Simulation summary

With GGA-PBEsol, we obtain for AgLu2Ge2 (P4/mbm) a density of states within about 0.2 eV of the Fermi energy of 0.439 states/eV per atom, an isotropic shear modulus μ (Hill approximation) of 55.16 GPa, a Young's modulus (Voigt–Reuss–Hill average) of 137.6 GPa, a C11 of 141.2 GPa, a C12 of 62.59 GPa and a C13 of 64.43 GPa.
Calculations on Mn2LaNaO6 (P4/mmm, No. 123) (magnetic ordering: ferromagnetic) with DFT-LDA (remark: doubtful) yield a density of states within about 0.2 eV of the Fermi energy of 0.240 states/eV per atom and a spin polarization P close to the Fermi level of 86.19 %.
Calculations on Fe2VTi (P4/mmm, No. 123) ((001) biaxial strain, ε∥ = +2%, ε⊥ = 0) with GGA-PBEsol yield a density of states within about 0.2 eV of the Fermi energy of 0.951 states/eV per atom, a mean carrier speed at the Fermi energy of 2.503 10⁵ m/s, a spin polarization P close to the Fermi level of 61.28 %, a largest on-site spin moment of 0.632 Bohr magnetons and a half-trace of the in-plane stress tensor (compression negative) of 8.992 GPa.
Calculations on MoSiC2 (P63mc) with DFT-LDA yield a density of states within about 0.2 eV of the Fermi energy of 0.353 states/eV per atom.
With r2SCAN meta-GGA, we obtain for fluorite-type nickel disilicide (+3.6% uniaxial deformation along [001]) a density of states within about 0.2 eV of the Fermi energy of 0.272 states/eV per atom and a mean carrier speed at the Fermi energy of 7.172 10⁵ m/s.
With DFT-LDA, we obtain for MoSnS2Se2 (P2/m, No. 10) a density of states within about 0.2 eV of the Fermi energy of 0.580 states/eV per atom.
Calculations on Cu2BaAs2 (I4/mmm, No. 139) with GGA-PBE yield a density of states within about 0.2 eV of the Fermi energy of 0.470 states/eV per atom.
Calculations on AgCrF3 (I4/mcm) (spins ferromagnetic) with DFT-LDA yield a density of states within about 0.2 eV of the Fermi energy of 0.268 states/eV per atom, a spin polarization P close to the Fermi level of 77.32 % and a largest on-site spin moment of 3.690 Bohr magnetons.
Calculations on Li2RhGa (F-43m) with optB88-vdW yield a density of states within about 0.2 eV of the Fermi energy of 0.340 states/eV per atom and a mean carrier speed at the Fermi energy of 7.546 10⁵ m/s.
Calculations on WAsBr (P-6m2, No. 187) (external pressure of 1 GPa) with rev-vdW-DF2 yield a density of states within about 0.2 eV of the Fermi energy of 0.751 states/eV per atom.
With optB88-vdW, we obtain for InAu2 (P6_3/mmc, No. 194) (with the lattice vectors of Cu2In) a density of states within about 0.2 eV of the Fermi energy of 0.169 states/eV per atom.
With GGA-PBE, we obtain for MoZrN2 (R-3m, No. 166) (with the lattice vectors of TiMoN2) a density of states within about 0.2 eV of the Fermi energy of 0.409 states/eV per atom and a mean carrier speed at the Fermi energy of 6.381 10⁵ m/s.